Computed values

We ran rev-vdW-DF2 on the dissociation of adsorbed Si2H6 into 2 adsorbed SiH3 on Ru/Si-terminated CsCl-type RuSi(110) (remark: it probably has a faster way to split) and found that its TS bond distance of the cleaving Si–Si bond is 3.32 Å, its abs(ν_imag) at the TS, rigid slab is 209 cm^-1, its transition-state net Bader charge of the adsorbate is 0.24 e and its zero-point vibrational energy correction to the forward reaction barrier is -0.03 eV.
We ran rev-vdW-DF2 on the dissociation step SiH3SiH2SiH2(a) → SiH3SiH2(a) + SiH2(a) on the Si-terminated (10-11) slab of hexagonal MoSi2 (remark: the saddle has no imaginary mode on a rigid slab; a lower path, on which other bonds change too, may exist; the barrier may be far too high, as the path may not begin at the reactant's lowest pose) and found that its TS bond distance of the cleaving Si–Si bond is 2.51 Å, its transition-state net Bader charge of the adsorbate is -0.10 e and its zero-point vibrational energy correction to the forward reaction barrier is 0.05 eV.
We ran rev-vdW-DF2 on the dissociation of adsorbed SiH3SiH into adsorbed SiH3 and SiH on the Si-terminated CoSi2(111) surface (remark: an earlier saddle may be higher) and found that its TS bond distance of the cleaving Si–Si bond is 3.31 Å, its abs(ν_imag) at the TS, rigid slab is 129 cm^-1, its transition-state net Bader charge of the adsorbate is 0.03 e and its zero-point vibrational energy correction to the forward reaction barrier is -0.06 eV.
When the reaction SiH3SiHSiH3* → SiH3SiH* + SiH3* on Si-terminated MnP-type RhSi(011) (axes b < a < c) is calculated with rev-vdW-DF2, the TS bond distance of the cleaving Si–Si bond is 3.03 Å, the abs(ν_imag) at the TS, rigid slab is 138 cm^-1, the transition-state net Bader charge of the adsorbate is 0.31 e and the zero-point vibrational energy correction to the forward reaction barrier is -0.02 eV.
We ran rev-vdW-DF2 on the dissociation of adsorbed SiH3SiH2 into adsorbed SiH3 and SiH2 on the Si-terminated Mo3Si(110) surface and found that its TS bond distance of the cleaving Si–Si bond is 3.31 Å, its abs(ν_imag) at the TS, rigid slab is 105 cm^-1, its transition-state net Bader charge of the adsorbate is -0.34 e and its zero-point vibrational energy correction to the forward reaction barrier is -0.02 eV.